According to r2SCAN meta-GGA, Ba₂YBiO₆ [C2/m] (temperature: 300 K) has a frequency below which heat is carried (50%) of 76 cm-1 and a frequency below which heat is carried (90%) of 273 cm-1.

According to r2SCAN meta-GGA, Sr₂GeO₄ [Pna2₁] (temperature: 300 K) has a frequency below which heat is carried (50%) of 43 cm-1 and a frequency below which heat is carried (90%) of 115 cm-1.